{"compound": "methyl-terminated OSG (SiCOH) with Me/Si ≈ 0.67 (Si27C18O45H54 cell)", "system": "one Ne atom, at the TS, bottleneck of one cell, d(center–nearest atom) = 1.65 Å in the unperturbed host, guest–host d_min = 2.28 Å for Ne···H", "method": "r²SCAN+rVV10", "remark": "the glass is a bond-switching model; the top is approximate, as no saddle converged", "Ne Bader charge [e]": -0.02, "maximum host-atom displacement [Å]": 0.97, "glass deformation energy E_def [eV]": 0.08}